DFT results

At the r²SCAN level, bismuth cobaltite (BiCoO3) in I4/m shows a formation energy per atom of -1.26 eV/atom.
At the r2SCAN+rVV10 level, TlCaI3 in Pnma shows a formation energy per atom of -1.39 eV/atom.
According to r2SCAN+U, Cs3CoO3(O2) in C2/m has a formation energy per atom of -1.25 eV/atom.
At the r²SCAN level, Sc3Ir2PdAl3 in P-62m shows a formation energy per atom of -0.95 eV/atom.
At the r²SCAN level, Na2LiNbO4 in P21 shows a formation energy per atom of -2.45 eV/atom.
At the r2SCAN+U+rVV10 level, Tl8Co3Cl14 in C2/m shows a formation energy per atom of -1.10 eV/atom.
At the r2SCAN+rVV10 level, Rb2SrPtSe5 in P2_1/m (no spin) shows a formation energy per atom of -1.11 eV/atom.
According to GGA-PBE, UPtAu4 in F-43m has a formation energy per atom of -0.05 eV/atom.